{"compound": "hcp Al", "system": "-1.6% [0001] uniaxial strain", "method": "DFT-LDA", "average DOS within approximately ±0.2 eV of the Fermi level [states/eV per atom]": 0.406, "mean Fermi velocity ⟨vF⟩ [10⁵ m/s]": 15.02, "uniaxial stress (tension positive) [GPa]": -1.994}